First-principles data

When NbTaNaKO6 (space group F-43m, #216) is calculated with PBEsol (remark: doubtful: it includes the strain energy of another functional's geometry), the mixing enthalpy with respect to Fm-3m K2TaNbO6 and Fm-3m Na2TaNbO6 is 1.616 meV/atom.